DFT results

Compound; Space group; System; Theory; Remark; Result
orthorhombic BaPd3Ge; #74; -; optB88-vdW; -; density of states within about 0.4 eV of the Fermi level 0.415 states/eV per atom
trigonal YTlGeBr6; #149; -; HSE06; -; "lattice constant a 7.279 Å; lattice constant c 7.336 Å"
In4Ag7AuBi2Sb2; Cm; -; r2SCAN; doubtful: the cell and its end members may not have kept one structure; energy of mixing from In2Au4BiSb and In2Ag4BiSb in the Amm2 structure 0.613 meV/atom
orthorhombic Ir3Zn2Ga; #65; (010) surface, t_film = 6.4 Å; LDA; -; calculated band gap 0.00 eV